HSE06 predicts that the Na<sub>Sr</sub> defect (3-fold site) in Sr<sub>7</sub>H<sub>12</sub>Cl<sub>2</sub> [P-6] (1 out of 14) (remark: doubtful: it includes the strain energy of another functional's geometry) has a ΔE<sub>sub</sub> of 4.18 eV.
r2SCAN gives the (110) face of TiNiCuAl [F-43m] (8.3-Å-thick slab) a work function of 4.38 eV.